With PBEsol ΔSCF on r2SCAN+rVV10 geometries, we obtain for a Hf atom (bonded to 4 N, and to 2 O of the surface) of intact adsorbed Hf(NMe2)4 on OH-terminated m-HfO2(-111) (terminal OH: 2.3 nm⁻², bridging OH: 2.3 nm⁻²) (coverage 0.76 per nm²) (remark: its lab check passed, but had no case like this; its calibration, in a metal, may not carry over; at best metastable, as a reacted form is lower; less sure for a transition metal in a compound) a core-level Hf 4f7/2 binding energy (from the vacuum level of the adsorbate-free surface, calibrated to one measured line) of 20.59 eV.